DFT results

## HfO2 covered by crystalline TaTiN2, with 4.5 O/nm² at the interface
r2SCAN with HSE06 band edges results
remark: a learned potential made the glass; doubtful
barrier height Φ_Bp: 3.302 eV

## AlInAs2(112) [zincblende (110)] deposited on BaSrTi2O6(100) [perovskite (110)]
r2SCAN+rVV10 results
interfacial work of separation: 1.29 J m⁻²
closest atomic contact across the interface: 1.80 Å
interface dipole potential step ΔV: 1.27 eV

## InGaN2(100) [wurtzite (11-20)] deposited on CaS(100)
r2SCAN+rVV10 results
interfacial work of separation: 1.95 J m⁻²
closest atomic contact across the interface: 2.36 Å
interface dipole potential step ΔV: 0.91 eV

## Cu3Au(111) on WSi2(101) (molybdenum disilicide structure)
r2SCAN+rVV10 results
interfacial work of separation: 2.92 J m⁻²
adhesion energy W_ad (capped at twice the metal's surface energy): 2.92 J m⁻²
contact angle: 38 deg
interfacial distance: 1.77 Å